Simulation summary

formula	space group	system	functional	remark	result
amorphous SiO2 film surface with an areal OH density of 4.1/nm²	-	reaction O-[C6H15Si]* + Hf(NMe2)4 → O-Hf(NMe2)3* + [C6H15Si]NMe2 (Hf(NMe2)4 = tetrakis(dimethylamido)hafnium) at a full inhibitor layer of butyl(dimethylamino)dimethylsilane (bound by SiMe2(nBu)(NMe2) + H* → SiC6H15* + C2H7N; 2.1 per nm²), less one molecule per cell,, 1.45 nm² cell, gas at 10 Pa	transition-state theory on r2SCAN+rVV10	not checked against measurements; an unconfirmed saddle; one patch of a glass that a learned potential made; the slab has a lower form; with estimated vibrations	log10 of the frequency factor for reaction of the adsorbed molecule in s⁻¹ at 250 °C 9.9; log10 of the rate constant from the adsorbed state in s⁻¹ at 250 °C -8.8
the gas-phase reaction MoBr4 + SiH4 → MoHBr3 + SiH3Br	-	-	CCSD(T)//PBE0-D3(BJ)	not checked against measurements; oxidative addition wasn't searched	one-step activation enthalpy at 298 K relative to the separated reactants 94.1 kJ/mol
IrAl	Pm-3m	F migration by the interstitial mechanism, under 1 bar each of HF and H2, as if the solution stayed dilute and no compound formed	PBEsol + harmonic transition-state theory on rescaled r2SCAN geometries and vibrations	not checked against measurements; the real crystal is probably full of vacancies, unlike this ideal one	base-10 logarithm of the permeability in atoms per meter per second at 100 °C -50.8; base-10 logarithm of the permeability in atoms per meter per second at 400 °C -20.2; base-10 logarithm of the permeability in atoms per meter per second at 800 °C -5.9
CHC(O)CCHCHC(a) → CCHCHCCO(a) + CH(a) on the rhodium (211) surface	-	-	optB88-vdW//rev-vdW-DF2	the same calculation in rev-vdW-DF2 missed its lab check	activation energy (E_a) relative to the adsorbed reactant state 0.94 eV